DFT results

| crystal | space group | case | theory | remark | result |
|---|---|---|---|---|---|
| Zr5Rh2Pt | Fmmm | - | HSE06 | - | N(E) within ~0.4 eV of EF 0.828 states/eV per atom |
| Ti5Ru6As | Immm | (001) surface, 19.3 Å film | r²SCAN | - | N(E) within ~0.2 eV of EF 0.469 states/eV per atom |
| Hf3PtS4Te4 | P2/m | ultrathin sheet, layer count 1 | MS-PBEl | - | vacuum work function 4.80 eV |
| Ba5AgZn4(110) | P4/mmm | 8.5-Å-thick slab | HSE06 | doubtful: it includes the strain energy of another functional's geometry | surface energy 0.43 J/m² |